Simulation summary

When Cr5AlSi4 (space group P4/mmm, No. 123) is calculated with PET-OMat-S (machine-learned potential), the formation energy per atom is -0.07 eV per atom. We ran hybrid DFT (HSE06) on RuCu3Al5 (space group I-4m2, No. 119) (remark: doubtful: it includes the strain energy of another functional's geometry) and found that its formation energy per atom is -0.02 eV per atom. We ran DFT (r2SCAN) on FeAg8 (space group I4/mmm, No. 139) (remark: doubtful: it includes the strain energy of another functional's geometry) and found that its formation energy per atom is 0.16 eV per atom. We ran WC on ordered Mg0.25Cd0.25Hg0.5Se (space group P3m1, No. 156) (P3m1 atomic arrangement with 30% mixed pairs) (remark: doubtful: it includes the strain energy of another functional's geometry) and found that its formation energy per atom is -0.55 eV per atom. We ran DFT-PBEsol on GdNaS2 (space group R-3m, No. 166) and found that its formation energy per atom is -1.87 eV per atom. We ran DFT-PBEsol on HfRhSn (space group Pnma, No. 62) and found that its formation energy per atom is -0.64 eV per atom. When Sr5Bi2OS (space group P4/mmm, No. 123) is calculated with SevenNet-0 (machine-learned potential), the formation energy per atom is -1.56 eV per atom. We ran DFT-PBEsol on TiCo2NiSi5 (space group P3m1, No. 156) and found that its formation energy per atom is -0.59 eV per atom. When Ca2AgBiTe4 (space group P2/m, No. 10) is calculated with SCAN, the formation energy per atom is -0.86 eV per atom. We ran hybrid DFT (HSE06) on MoPt3 (space group Pmmm) and found that its formation energy per atom is -0.30 eV per atom. We ran DFT (LDA) on C6H8N2O2S (space group P21/c) (remark: doubtful: it includes the strain energy of another functional's geometry) and found that its formation energy per atom is -0.38 eV per atom. When MoVPt2Se8 (space group P2/m, No. 10) is calculated with GAM (remark: doubtful: it includes the strain energy of another functional's geometry), the formation energy per atom is -0.03 eV per atom. We ran optB88-vdW on ordered Hf0.8Zr0.2Ag (space group P4/mmm, No. 123) and found that its formation energy per atom is 0.06 eV per atom. When MgTlAlTe4 (space group I-4, No. 82) is calculated with DFT (r2SCAN), the formation energy per atom is -0.55 eV per atom. When MoCo4Ga3 (space group I4/mmm, No. 139) is calculated with DFT-PBEsol, the formation energy per atom is -0.23 eV per atom. We ran DFT (r2SCAN) on Cs2TlRhCl6 (space group Fm-3m, No. 225) and found that its formation energy per atom is -1.54 eV per atom.